Calculated properties

1. ilmenite-type LiNbO3 in No. 148: r2SCAN theoretical density 4.41 g/cm^3, ΔE vs. competing phases 31 meV atom⁻¹, crystal binding energy relative to isolated atoms 6.07 eV atom⁻¹ [lab value: LiNbO3 (trigonal 3m, R3c): density 4.64 g/cm³ (single crystal)]
2. Cr4SiB4 in No. 71: r2SCAN theoretical density 6.02 g/cm^3, ΔE vs. competing phases 18 meV atom⁻¹, crystal binding energy relative to isolated atoms 5.19 eV atom⁻¹, total DOS at the Fermi energy 0.34 per eV per atom
3. Ti2CN in No. 123: r2SCAN theoretical density 5.17 g/cm^3, ΔE vs. competing phases 6 meV atom⁻¹, crystal binding energy relative to isolated atoms 6.94 eV atom⁻¹, total DOS at the Fermi energy 0.31 per eV per atom
4. YIn2SbO7 in No. 74: r2SCAN theoretical density 6.63 g/cm^3, crystal binding energy relative to isolated atoms 5.09 eV atom⁻¹
5. AgAuS2 in C2/m: optB86b-vdW theoretical density 7.55 g/cm^3, ΔE vs. competing phases -4 meV atom⁻¹, total DOS at the Fermi energy 0.12 per eV per atom
6. Y3BiOF10 in Pm: r2SCAN theoretical density 5.82 g/cm^3, crystal binding energy relative to isolated atoms 5.62 eV atom⁻¹
7. Sn3Ge in No. 115: r²SCAN+rVV10 theoretical density 5.63 g/cm^3, ΔE vs. competing phases 39 meV atom⁻¹, crystal binding energy relative to isolated atoms 3.58 eV atom⁻¹, total DOS at the Fermi energy 0.04 per eV per atom
8. Ti6PtPb in No. 200: r2SCAN theoretical density 8.42 g/cm^3, ΔE vs. competing phases 19 meV atom⁻¹, crystal binding energy relative to isolated atoms 4.97 eV atom⁻¹, total DOS at the Fermi energy 1.01 per eV per atom
9. MgB2S4 in No. 74: r2SCAN theoretical density 2.23 g/cm^3, ΔE vs. competing phases 150 meV atom⁻¹, crystal binding energy relative to isolated atoms 4.39 eV atom⁻¹
10. K2MgH2F2 in No. 139: r2SCAN theoretical density 2.33 g/cm^3, crystal binding energy relative to isolated atoms 3.26 eV atom⁻¹
11. ThOs2 in P63/mmc: r2SCAN theoretical density 17.87 g/cm^3, ΔE vs. competing phases -50 meV atom⁻¹, crystal binding energy relative to isolated atoms 7.64 eV atom⁻¹, total DOS at the Fermi energy 0.68 per eV per atom
12. Zr3BSe2 in No. 194: r2SCAN theoretical density 6.64 g/cm^3, ΔE vs. competing phases -4 meV atom⁻¹, crystal binding energy relative to isolated atoms 6.07 eV atom⁻¹, total DOS at the Fermi energy 0.31 per eV per atom
13. PaBi in No. 166: r2SCAN theoretical density 11.35 g/cm^3, ΔE vs. competing phases 35 meV atom⁻¹, crystal binding energy relative to isolated atoms 4.54 eV atom⁻¹, total DOS at the Fermi energy 0.23 per eV per atom
14. K2SnSi3O9·H2O in No. 14: r2SCAN theoretical density 3.12 g/cm^3, ΔE vs. competing phases 12 meV atom⁻¹, crystal binding energy relative to isolated atoms 5.30 eV atom⁻¹
15. Ag3TaTe4 in No. 215: r²SCAN+rVV10 theoretical density 6.55 g/cm^3, ΔE vs. competing phases -5 meV atom⁻¹, crystal binding energy relative to isolated atoms 3.67 eV atom⁻¹
16. ZrCoRuIn in F-43m: r²SCAN+rVV10 theoretical density 9.49 g/cm^3, ΔE vs. competing phases 60 meV atom⁻¹, crystal binding energy relative to isolated atoms 5.43 eV atom⁻¹, total DOS at the Fermi energy 0.12 per eV per atom
17. InSn2Cl5 in No. 140: r²SCAN+rVV10 theoretical density 4.07 g/cm^3, ΔE vs. competing phases 21 meV atom⁻¹, crystal binding energy relative to isolated atoms 3.18 eV atom⁻¹
18. NaVO3 in No. 161: r2SCAN theoretical density 3.78 g/cm^3, ΔE vs. competing phases 64 meV atom⁻¹, crystal binding energy relative to isolated atoms 5.29 eV atom⁻¹ [lab value: NaVO3 (β, metamunirite, Pnma): density 2.92 g/cm³ (calculated from unit cell, X-ray)]
19. Re7Os2Pt in No. 38: r2SCAN theoretical density 21.47 g/cm^3, ΔE vs. competing phases 36 meV atom⁻¹, crystal binding energy relative to isolated atoms 7.59 eV atom⁻¹, total DOS at the Fermi energy 0.67 per eV per atom
20. Ca2InO(OH)3 in No. 11: r2SCAN theoretical density 3.30 g/cm^3, crystal binding energy relative to isolated atoms 4.42 eV atom⁻¹
21. La2Pd2O5 in No. 84: r2SCAN theoretical density 7.49 g/cm^3, ΔE vs. competing phases -60 meV atom⁻¹, crystal binding energy relative to isolated atoms 5.76 eV atom⁻¹ [lab value: density 7.555 g/cm³ (powder, X-ray)]
22. SrNi3Sb3 in No. 167: r2SCAN theoretical density 7.04 g/cm^3, crystal binding energy relative to isolated atoms 3.67 eV atom⁻¹, total DOS at the Fermi energy 0.381 per eV per atom
23. LiMnIr6 in No. 225: r2SCAN theoretical density 18.43 g/cm^3, ΔE vs. competing phases 117 meV atom⁻¹, crystal binding energy relative to isolated atoms 6.05 eV atom⁻¹, total DOS at the Fermi energy 0.95 per eV per atom
24. In4GeAs3 in No. 121: r²SCAN+rVV10 theoretical density 5.56 g/cm^3, ΔE vs. competing phases 92 meV atom⁻¹, crystal binding energy relative to isolated atoms 3.16 eV atom⁻¹, total DOS at the Fermi energy 0.41 per eV per atom
25. MgZrFe4 in No. 216: r2SCAN theoretical density 6.49 g/cm^3, ΔE vs. competing phases 71 meV atom⁻¹, crystal binding energy relative to isolated atoms 4.38 eV atom⁻¹, total DOS at the Fermi energy 1.10 per eV per atom
26. CdGeP2 chalcopyrite: r2SCAN theoretical density 4.56 g/cm^3, ΔE vs. competing phases -18 meV atom⁻¹, crystal binding energy relative to isolated atoms 3.10 eV atom⁻¹ [lab value: density 4.618 g/cm³ (chalcopyrite, X-ray)]
27. V2CrSi in No. 40: r2SCAN theoretical density 6.19 g/cm^3, crystal binding energy relative to isolated atoms 4.81 eV atom⁻¹, total DOS at the Fermi energy 0.455 per eV per atom
28. Ba2YBiO6 in No. 148: r2SCAN theoretical density 7.00 g/cm^3, crystal binding energy relative to isolated atoms 5.43 eV atom⁻¹
29. Zr2TiO3 in No. 189: r²SCAN+U theoretical density 6.32 g/cm^3, ΔE vs. competing phases 100 meV atom⁻¹, total DOS at the Fermi energy 0.03 per eV per atom
30. LaVO3 in Pnma: r²SCAN+U theoretical density 6.50 g/cm^3
31. Nd4O5Se in No. 164: r²SCAN+rVV10 theoretical density 7.09 g/cm^3, ΔE vs. competing phases 9 meV atom⁻¹
32. Sc3Pt2AuSiSb2 in No. 44: r2SCAN theoretical density 8.81 g/cm^3, ΔE vs. competing phases 22 meV atom⁻¹, crystal binding energy relative to isolated atoms 5.19 eV atom⁻¹